Simulation summary

cubic Zr3Al (No. 221) by PBEsol + defect scattering theory (remark: not checked against measurements) -> off-stoichiometry residual resistivity coefficient per at.% Zr excess, for Zr atoms occupying Al sites at low defect concentration 13.6 micro-ohm cm, off-stoichiometry residual resistivity coefficient per at.% Al excess, for Al atoms occupying Zr sites at low defect concentration 31.5 micro-ohm cm